Calculated properties

| compound | space group | theory | avg. distance from Pt to its 9 NNs [Å] | avg. distance from Pd to its 9 NNs [Å] |
|---|---|---|---|---|
| Zn2Pd3PtSi4 | C2, monoclinic | r²SCAN | 2.605 | 2.613 |
| Ca3La3Rh3PdPt2 | C2 | r²SCAN | 2.983 | 2.999 |